First-principles data

| Compound | Symmetry | System | Theory | Remark | Result |
|---|---|---|---|---|---|
| hexagonal LaCl3 | #176 | biaxial ε_∥ = -1.5%, (0001) plane | PET-OMat-S (machine-learned potential) | - | elastic strain energy 1.715 meV atom⁻¹; average in-plane normal stress (+ tensile, − compressive) -0.669 GPa |
| zinc-blende BP | - | -0.75% strain applied along the [111] axis | r2SCAN | - | elastic strain energy 0.938 meV atom⁻¹; uniaxial stress (+ tensile, − compressive) -3.286 GPa |
| rhombohedral H1 N1 Sr2 | #166 | -1.2% strain applied along the [11-20] axis | PBE+D4 | - | elastic strain energy 0.900 meV atom⁻¹; uniaxial stress (+ tensile, − compressive) -1.184 GPa |
| CsCl-type MgAg | - | biaxial ε_∥ = +2.4%, (110) plane | r2SCAN | doubtful | elastic strain energy 8.288 meV atom⁻¹ |
| α-Ti | #194 | under biaxial strain of -3.6% in the (0001) plane, other dimensions fixed | spline MEAM (force field) | - | elastic strain energy 45.45 meV atom⁻¹; average in-plane normal stress (+ tensile, − compressive) -12.95 GPa |
| B2 CoAl | #221 | under biaxial strain of +2.25% in the (111) plane, other dimensions fixed | EAM (force field) | - | elastic strain energy 11.15 meV atom⁻¹; average in-plane normal stress (+ tensile, − compressive) 5.504 GPa |
| tetragonal Si3 Sn1 | #115 | under biaxial strain of +1.5% in the (001) plane, other dimensions fixed | r2SCAN | - | elastic strain energy 5.829 meV atom⁻¹; average in-plane normal stress (+ tensile, − compressive) 2.574 GPa |
| wurtzite InN | #186 | under biaxial strain of -2.4% in the (0001) plane, other dimensions fixed | PBEsol | - | elastic strain energy 19.05 meV atom⁻¹; average in-plane normal stress (+ tensile, − compressive) -8.533 GPa |